Simulation summary

| formula | space group | functional | CBM effective mass [m₀] |
|---|---|---|---|
| K2TeBr4I2 | C2/m | r2SCAN | 0.61 |
| Te2As2S | R-3m | rev-vdW-DF2 | 0.08 |